Calculated properties

Within BEEF-vdW on rev-vdW-DF2 geometries, an ordered monolayer of the phosphonic acid C6H2F5O3P (R-PO(OH)2 → RPO3H* + ½ H2, R = pentafluorophenyl) on pristine Al(111) (3.63 molecules per nm², 2 per cell) (remark: not checked against measurements) is found to have a bare-substrate work function of 4.28 eV.
Within rev-vdW-DF2, an ordered monolayer of the thiol C4H10S (R-SH → RS* + H*, R = butyl, H* on a surface anion) on clean RuO2(110) (2.55 molecules per nm², 1 per cell) (remark: not checked against measurements; r2SCAN+rVV10's magnetism here may be an artefact) is found to have a bare-substrate work function of 5.67 eV.
Within rev-vdW-DF2, an ordered monolayer of the phosphonic acid C18H39O3P (R-PO(OH)2 → RPO3H* + ½ H2, R = octadecyl) on pristine Ti(0001) (3.37 molecules per nm², 1 per cell) (remark: not checked against measurements; r2SCAN+rVV10's magnetism here may be an artefact) is found to have a bare-substrate work function of 4.54 eV.
An ordered monolayer of the sulfonic acid C10H5F17O3S (R-SO3H → RSO3* + ½ H2, R = 1H,1H,2H,2H-perfluorodecyl) on pristine Cu(100) (3.16 molecules per nm², 1 per cell) was studied in optB88-vdW on rev-vdW-DF2 geometries (remark: not checked against measurements; noisy by about 0.05 eV), where its bare-substrate work function equals 4.85 eV.
Within optB88-vdW on rev-vdW-DF2 geometries, an ordered monolayer of the phosphonic acid C6H6F9O3P (R-PO(OH)2 → RPO3H* + ½ H2, R = 1H,1H,2H,2H-perfluorohexyl) on pristine Ta(110) (3.26 molecules per nm², 1 per cell) (remark: not checked against measurements; noisy by about 0.05 eV) is found to have a bare-substrate work function of 4.97 eV.
Within BEEF-vdW on rev-vdW-DF2 geometries, an ordered monolayer of the phosphonic acid C10H6F17O3P (R-PO(OH)2 → RPO3H* + ½ H2, R = 1H,1H,2H,2H-perfluorodecyl) on theta-TaN(0001) terminated by Ta (3.84 molecules per nm², 2 per cell) (remark: not checked against measurements) is found to have a bare-substrate work function of 5.25 eV.
An ordered monolayer of the phosphonic acid C6H7O3P (R-PO(OH)2 → RPO3H* + ½ H2, R = phenyl) on bare Pt(111) (5 molecules per nm², 2 per cell) was studied in r²SCAN+rVV10 on rev-vdW-DF2 geometries (remark: not checked against measurements), where its bare-substrate work function equals 5.83 eV.
Within optB88-vdW on rev-vdW-DF2 geometries, an ordered monolayer of the amine C18H39N (R-NH2 → RNH2*, R = octadecyl) on bare Ir(111) (4.49 molecules per nm², 2 per cell) (remark: not checked against measurements; noisy by about 0.05 eV) is found to have a bare-substrate work function of 5.77 eV.
An ordered monolayer of the carboxylic acid C13H23F3O2 (R-COOH → RCOO* + ½ H2, R = 12,12,12-trifluorododecyl) on pristine Co(0001) (3.17 molecules per nm², 1 per cell) was studied in optB88-vdW on rev-vdW-DF2 geometries (remark: not checked against measurements; noisy by about 0.05 eV), where its bare-substrate work function equals 5.24 eV.
An ordered monolayer of the amine C8H19N (R-NH2 → RNH2*, R = octyl) on bare Ni(111) (4.81 molecules per nm², 1 per cell) was studied in optB88-vdW on rev-vdW-DF2 geometries (remark: not checked against measurements; noisy by about 0.05 eV), where its bare-substrate work function equals 5.38 eV.
Within optB88-vdW on rev-vdW-DF2 geometries, an ordered monolayer of the phosphonic acid C4H11O3P (R-PO(OH)2 → RPO3H* + ½ H2, R = butyl) on bare Nb(110) (3.72 molecules per nm², 2 per cell) (remark: not checked against measurements; noisy by about 0.05 eV) is found to have a bare-substrate work function of 4.71 eV.
Within optB88-vdW on rev-vdW-DF2 geometries, an ordered monolayer of the alcohol C4H10O (R-OH → RO* + ½ H2, R = butyl) on pristine Rh(111) (4.6 molecules per nm², 2 per cell) (remark: not checked against measurements; noisy by about 0.05 eV) is found to have a bare-substrate work function of 5.47 eV.